DFT-PBEsol predicts that GeRuV [P-6m2] has a compression modulus of 222 GPa.
DFT-PBEsol predicts that InGa5P4As2 [P3m1] has a compression modulus of 75 GPa.
MACE-MPA-0 (machine-learned potential) gives Ag2PdTi [Pmmn] a compression modulus of 121 GPa.
DFT-PBEsol predicts that Al3Ga2NiSc3 [P-62m] has a compression modulus of 104 GPa.
MACE-MPA-0 (machine-learned potential) predicts that C2SbSc4Sn [P-6m2] has a compression modulus of 86 GPa.
DFT-PBEsol gives InPS3Se [P1] a compression modulus of 20 GPa.
PET-OMAD-S (machine-learned potential) gives CaMg3AsSe2Cl [Immm] a compression modulus of 51 GPa.
PET-OMAD-S+D3(BJ) (machine-learned potential) gives CaO16W4Zn3 [P2] a compression modulus of 146 GPa.
hybrid DFT (HSE06) predicts that HfO6Pb2Ti [Imm2] has a compression modulus of 120 GPa.
Stillinger-Weber (force field) predicts that ordered Cd0.6Zn0.4Te [I-4m2] has a compression modulus of 47 GPa.
rVV10 gives As8GeSe8Sn7 [P2] a compression modulus of 25 GPa.
MACE-MPA-0 (machine-learned potential) gives AlMnMoW [F-43m] a compression modulus of 188 GPa.